First-principles data

| formula | space group | system | method | remark | defect formation energy [eV] |
|---|---|---|---|---|---|
| rhombohedral YSc2InN4 (yttrium scandium indium nitride) | R3m, No. 160 | neutral In-on-Y antisite, 32-atom supercell, referenced to the pure elements | PET-OMat-S+D3(BJ) (machine-learned potential) | - | 3.93 |
| Hf2ZrS3Se3 | - | neutral S-on-Se antisite (next to 1 Hf and 2 Zr) in a sheet, 27-atom supercell, referenced to the pure elements | GGA-PBE | doubtful: it includes the strain energy of another functional's geometry | -0.36 |
| monoclinic ordered Sb2S1.5Se1.5 | Pm, No. 6 | neutral vacancy on the S sublattice (site 2 of 6), 40-atom supercell, referenced to the pure elements | LDA | doubtful | 1.73 |
| pyrochlore Ir2Pb2O7 | - | neutral Ir interstitial, 44-atom supercell, referenced to the pure elements | LDA | doubtful: it includes the strain energy of another functional's geometry | 5.70 |
| rhombohedral ordered Ge0.1Si0.9 | R3m, No. 160 | neutral vacancy on the Si sublattice (site 4 of 9), 30-atom supercell, Si-rich conditions | PET-OMAD-S (machine-learned potential) | doubtful: this method may have relaxed the cell to another structure than the given one | 3.20 |
| rhombohedral GaAlO3 (gallium aluminum oxide) | R32, No. 155 | neutral vacancy on the Ga sublattice, 40-atom supercell, referenced to the pure elements | BLYP | doubtful: it includes the strain energy of another functional's geometry | 7.96 |
| monoclinic Cu-Al compound Cu3Al4 | C2/m, No. 12 | neutral B interstitial, 35-atom supercell, Al-rich conditions | r²SCAN | doubtful: it includes the strain energy of another functional's geometry | 0.62 |
| trigonal ordered Ga0.75Al0.25As0.5Sb0.5 | P3m1, No. 156 | neutral vacancy on the Sb sublattice (site 2 of 2), 32-atom supercell, referenced to the pure elements | GGA-PBEsol | doubtful: it includes the strain energy of another functional's geometry | 1.82 |
| FePtNi2 | Cmmm | neutral Fe vacancy, 32-atom cell, from the pure elements | GGA-PBEsol | - | 1.37 |
| inverse spinel Mg2TiO4 | Imma, No. 74 | neutral Mg-on-Ti antisite, 28-atom supercell, referenced to the pure elements | SCAN | doubtful: it includes the strain energy of another functional's geometry | 7.00 |
| rhombohedral AlBNP | R3m, No. 160 | neutral Al-on-P antisite, 28-atom supercell, referenced to the pure elements | PBE+D3(BJ) | - | 4.11 |
| CdBr2 (cadmium bromide) | - | neutral vacancy on the Cd sublattice in a sheet, 36-atom supercell, Br-rich conditions | PET-OMat-S (machine-learned potential) | - | 1.32 |
| trigonal ordered W0.5Mo0.5Se1.5Te0.5 | P3m1, No. 156 | neutral Se-on-Te antisite, 24-atom supercell, referenced to the pure elements | PBE+D3(BJ) | - | -0.73 |
| trigonal Se | P3121, No. 152 | neutral Se interstitial, 27-atom supercell, referenced to the pure elements | PBE+D3(BJ) | - | 1.74 |
| tetragonal ordered Cd0.5Zn0.5O | P-4m2, No. 115 | neutral Zn-on-Cd antisite, 32-atom supercell, referenced to the pure elements | LDA | - | -0.96 |
| orthorhombic Ga2AlP3 (gallium aluminum phosphide) | Imm2, No. 44 | neutral P-on-Al antisite, 30-atom supercell, referenced to the pure elements | GGA-PBE | doubtful: it includes the strain energy of another functional's geometry | 3.17 |